ZrGe2O6 (C2/c) was studied in DFT (r2SCAN), where its elastic shear modulus equals 46.2 GPa, its modulus of elasticity in tension equals 117 GPa, its transverse contraction ratio equals 0.27, its ρ equals 4.32 g/cm3, its bulk modulus equals 85.2 GPa and its universal anisotropy index (5G_V/G_R + K_V/K_R − 6) equals 0.38.
Within DFT (r2SCAN), ordered Ba0.5Sr0.5Si2O2N2 (P1) is found to have an elastic shear modulus of 52.6 GPa, a modulus of elasticity in tension of 134 GPa, a transverse contraction ratio of 0.28, a ρ of 4.05 g/cm3, a bulk modulus of 92.3 GPa and a universal anisotropy index (5G_V/G_R + K_V/K_R − 6) of 3.4.
MgHg2 (I4/mmm) was studied in DFT (r2SCAN), where its elastic shear modulus equals 11.8 GPa, its modulus of elasticity in tension equals 32.8 GPa, its transverse contraction ratio equals 0.39, its ρ equals 10.8 g/cm3, its bulk modulus equals 48.0 GPa and its universal anisotropy index (5G_V/G_R + K_V/K_R − 6) equals 5.6.
Zn2SiO4 (Pbca) was studied in DFT (r2SCAN), where its elastic shear modulus equals 45.3 GPa, its modulus of elasticity in tension equals 121 GPa, its transverse contraction ratio equals 0.33, its ρ equals 4.59 g/cm3, its bulk modulus equals 119 GPa and its universal anisotropy index (5G_V/G_R + K_V/K_R − 6) equals 0.36. As measured, Zn2SiO4 (willemite, R-3) has a density of 4 g/cm³ (specific gravity).
Within DFT (r2SCAN), AgBO2 (I-42d) is found to have an elastic shear modulus of 87.0 GPa, a modulus of elasticity in tension of 229 GPa, a transverse contraction ratio of 0.32, a ρ of 6.79 g/cm3, a bulk modulus of 209 GPa and a universal anisotropy index (5G_V/G_R + K_V/K_R − 6) of 0.18.
SrIn2P2 (P2_1/m) was studied in r2SCAN+rVV10, where its elastic shear modulus equals 31.5 GPa, its modulus of elasticity in tension equals 77.8 GPa, its transverse contraction ratio equals 0.24, its ρ equals 4.89 g/cm3, its bulk modulus equals 47.5 GPa and its universal anisotropy index (5G_V/G_R + K_V/K_R − 6) equals 0.69.
ScRu4ZnGa2 (P4/mmm) was studied in DFT (r2SCAN), where its elastic shear modulus equals 85.0 GPa, its modulus of elasticity in tension equals 222 GPa, its transverse contraction ratio equals 0.31, its ρ equals 9.59 g/cm3, its bulk modulus equals 193 GPa and its universal anisotropy index (5G_V/G_R + K_V/K_R − 6) equals 0.43.
Cs3Ag3Sb2 (R-3m) was studied in r2SCAN+rVV10, where its elastic shear modulus equals 7.8 GPa, its modulus of elasticity in tension equals 20.6 GPa, its transverse contraction ratio equals 0.33, its ρ equals 5.54 g/cm3, its bulk modulus equals 19.8 GPa and its universal anisotropy index (5G_V/G_R + K_V/K_R − 6) equals 2.1.
Within r2SCAN+rVV10, BaZnSnS4 (Fdd2) is found to have an elastic shear modulus of 18.9 GPa, a modulus of elasticity in tension of 48.7 GPa, a transverse contraction ratio of 0.29, a ρ of 4.03 g/cm3, a bulk modulus of 37.9 GPa and a universal anisotropy index (5G_V/G_R + K_V/K_R − 6) of 0.43. Experimentally, it has a density of 4.019 g/cm³ (orthorhombic, calculated from X-ray cell).
Y3Pd2In4 (P-6) was studied in DFT (r2SCAN), where its elastic shear modulus equals 37.3 GPa, its modulus of elasticity in tension equals 97.5 GPa, its transverse contraction ratio equals 0.31, its ρ equals 7.58 g/cm3, its bulk modulus equals 83.0 GPa and its universal anisotropy index (5G_V/G_R + K_V/K_R − 6) equals 2.9.
Within DFT (r2SCAN), LaRh2Ir3 (P6/mmm) is found to have an elastic shear modulus of 89.7 GPa, a modulus of elasticity in tension of 237 GPa, a transverse contraction ratio of 0.32, a ρ of 14.5 g/cm3, a bulk modulus of 220 GPa and a universal anisotropy index (5G_V/G_R + K_V/K_R − 6) of 0.17.
V3Ru2Ga2 (R-3m) was studied in DFT (r2SCAN), where its elastic shear modulus equals 103 GPa, its modulus of elasticity in tension equals 263 GPa, its transverse contraction ratio equals 0.27, its ρ equals 8.66 g/cm3, its bulk modulus equals 195 GPa and its universal anisotropy index (5G_V/G_R + K_V/K_R − 6) equals 0.47.